Q: What does HSE06+D3 give for Li2Mg2S3 (Imm2)?
A: The ΔE_f is -1.54 eV atom⁻¹.

Task: estimate the HSE06+D3 result for chalcopyrite LiAlTe2.
Answer: ΔE_f -0.80 eV atom⁻¹